{"compound": "V3Te4Se2", "space_group": "P3m1, trigonal", "method": "PBEsol+DMFT", "calculated band gap E_g [eV]": 0.00}
{"compound": "stannite-type HgCu2SiTe4", "system": "+2% uniaxial strain along [100]", "method": "DFT-HSE06", "V/N [Å3/atom]": 28.3}